First-principles data

Compound  Symmetry  System  Method  Result
As1 La2 P1 Pd1 Pt1  Cm  -  TM  DOS near E_F (about ±0.4 eV) 0.414 states/eV per atom
SnGe9  Imm2  neutral Ge vacancy (site 5 of 5), 30-atom cell  LDA  DOS near E_F (about ±0.4 eV) 0.227 states/eV per atom
Mo1 Ta7  Pmmm  -  BEEF-vdW  DOS near E_F (about ±0.4 eV) 1.177 states/eV per atom
Cu2 O1 Ti4  Fd-3m  Cd_{Ti} defect (6-fold site), substituted fraction x = 1/16  HSE06  DOS near E_F (about ±0.4 eV) 0.394 states/eV per atom; spin polarization around the Fermi energy -5.39 %; total magnetization of the cell 9.781 μB; highest spin magnetic moment among all atomic sites 0.471 μB
WPt9In2  P4/mmm  -  PBEsol  DOS near E_F (about ±0.4 eV) 0.522 states/eV per atom
Cu2 Mg1 Pd9  P4/mmm  -  MS1  DOS near E_F (about ±0.4 eV) 0.856 states/eV per atom
Cu2 In1 Pt3  C2/m  -  r2SCAN+SOC  DOS near E_F (about ±0.4 eV) 0.391 states/eV per atom
NiAu2Zn  P4/mmm  neutral N interstitial, 32-atom cell  r²SCAN  DOS near E_F (about ±0.4 eV) 0.401 states/eV per atom
TaWMo2S8  Pm  -  optB88-vdW  DOS near E_F (about ±0.4 eV) 0.245 states/eV per atom
Al3 Au1 Ca3 Ge2  P31m  Ge_{Ca}⁰ defect, supercell of 27 atoms  v2-sregTM  DOS near E_F (about ±0.4 eV) 0.217 states/eV per atom
Al5 Co1  I4/mcm  Va_{Al}⁰ defect (9-fold site), supercell of 24 atoms  HLE17  DOS near E_F (about ±0.4 eV) 0.352 states/eV per atom
Au2 Nb1  P6/mmm  -  mBEEF  DOS near E_F (about ±0.4 eV) 0.319 states/eV per atom
Ti2Al  I4/mmm  neutral Al vacancy, 27-atom cell  HSE06  DOS near E_F (about ±0.4 eV) 0.404 states/eV per atom
Ba3 O9 Ru2 Zr1  P63/mmc  -  rMS-RPBEl  DOS near E_F (about ±0.4 eV) 0.455 states/eV per atom
Al1 Cu1 Ga2 Sr1  I-4m2  Ni_{Cu} defect, substituted fraction x = 1/5  PBEsol  DOS near E_F (about ±0.4 eV) 0.412 states/eV per atom
Ca2 Pd2 Si1  Fdd2  Si_{Pd}⁰ defect, supercell of 30 atoms  optB88-vdW  DOS near E_F (about ±0.4 eV) 0.403 states/eV per atom